First-principles data

HSE06-D3(BJ) gives the band of the O-H stretch of weakly hydrogen-bonded OH bonded to Si (one mode per cell) at the reacting site after the step O-HfCl3* + H2Se → O-HfCl2(SeH)* + HCl (earlier: HfCl4 binds at O-H and loses Cl as HCl) on hydroxylated (101) face of α-cristobalite SiO₂ with 4.9 OH nm⁻² present as single silanols (cell area 1.6 nm²) (remark: not checked against measurements; the product may have lower forms) an IR intensity per cell with the field normal to the surface of 230 km/mol.